Computed values

| formula | symmetry | case | theory | remark | result |
|---|---|---|---|---|---|
| K3LuI6 | Fm-3m, no. 225 | - | r²SCAN+rVV10 | doubtful | mh* (harmonic average over directions) 1.311 m₀ |
| Ge3Si3N8 | Imm2, no. 44 | +2.25% [001]/[010] shear strain | PBE+D3 | - | mh* (harmonic average over directions) 0.791 m₀ |
| PbSiO3 | R32, no. 155 | cell parameters taken from PbGeO3 | PBE | - | mh* (harmonic average over directions) 0.667 m₀ |
| Sr2LaRuO6 | R-3, no. 148 | +3% biaxial strain parallel to (11-20) | vdW-DF | doubtful | mh* (harmonic average over directions) 3.069 m₀ |
| GeSiC2 | P-6m2, no. 187 | - | PBEsol+D3(BJ)-ATM | - | mh* (harmonic average over directions) 0.496 m₀ |
| CuAu-ordered AlInAs2 | P-4m2, no. 115 | - | PBEsol | - | mh* (harmonic average over directions) 0.110 m₀ |
| GeSiO4 | F-43m, no. 216 | cell parameters taken from SnSiO4 | PBE | doubtful | mh* (harmonic average over directions) 1.882 m₀ |
| Ga4Al4As7Sb | Pm, no. 6 | -2% axial strain in the [001] direction | PBEsol | - | mh* (harmonic average over directions) 0.141 m₀; E_strain 3.595 meV atom⁻¹; axial stress under uniaxial loading (tensile positive) -2.387 GPa |
| Ge4SSe2Te | Cm, no. 8 | - | LDA | doubtful | mh* (harmonic average over directions) 0.438 m₀ |
| KLiH2Te2 | Pm, no. 6 | - | PBE | - | mh* (harmonic average over directions) 0.804 m₀ |
| SiSe2 | I-42d | on the lattice of GeSe2 | r2SCAN | - | mh* (harmonic average over directions) 1.227 m₀ |
| LaLuTa2O8 | C2 | -2.4% biaxial strain in the (100) plane | LDA | doubtful | mh* (harmonic average over directions) 2.572 m₀ |
| cubic perovskite RbPbCl3 | - | at 2 gigapascals | PBE | - | mh* (harmonic average over directions) 0.170 m₀ |
| Mo2SeS3 | - | sheet, +2.4% uniaxial strain along a shortest lattice vector, other dimensions held | GLLB-SC | doubtful | mh* (harmonic average over directions) 2.589 m₀ |
| Cd4S3Te | Cm, no. 8 | - | mBJ | doubtful | mh* (harmonic average over directions) 0.505 m₀ |
| In2O3 | P3121 | +0.5% biaxial strain in the (11-20) plane | PBEsol | doubtful: the gap is so narrow that the bands may be inverted | mh* (harmonic average over directions) 1.981 m₀ |
| Ga6Al2TeSe7 | P3m1 | +1% biaxial strain in the (10-10) plane, other dimensions held | PBE+D3(BJ) | - | mh* (harmonic average over directions) 0.274 m₀; E_strain 0.898 meV atom⁻¹; average in-plane stress (tensile positive) 0.696 GPa |
| CsCu2Cl3 | Cmcm, no. 63 | (001) biaxial strain, ε∥ = +1.6%, ε⊥ = 0 | r2SCAN | doubtful | mh* (harmonic average over directions) 4.416 m₀ |
| LiScAs2O7 | C2, no. 5 | - | LDA | doubtful | mh* (harmonic average over directions) 3.485 m₀ |
| Sr2SnS4 | Ama2, no. 40 | +1.2% biaxial strain parallel to (010) | PBEsol | - | mh* (harmonic average over directions) 0.842 m₀; E_strain 1.815 meV atom⁻¹; average in-plane stress (tensile positive) 0.964 GPa |
| K2PdCl4 | P4/mmm, no. 123 | - | r2SCAN | doubtful | mh* (harmonic average over directions) 2.720 m₀ |
| Ta2O5 | Pmmn, no. 59 | - | revPBE | - | mh* (harmonic average over directions) 2.132 m₀ |
| Sr2InVO6 | Fm-3m, no. 225 | +1.5% [110]/[001] shear strain | PW91 | - | mh* (harmonic average over directions) 1.234 m₀ |
| Lu4AlNbO10 | Cc | - | AM05 | doubtful | mh* (harmonic average over directions) 7.418 m₀ |